DFT results

| Crystal | Space group | Theory | Density [g/cm³] | Energy above competing phases [meV/atom] | Cohesive energy [eV/atom] |
|---|---|---|---|---|---|
| potassium lithium tantalum oxide (KLiTa2O6) | P4mm, no. 99 | r2SCAN meta-GGA | 6.64 | 44 | 6.43 |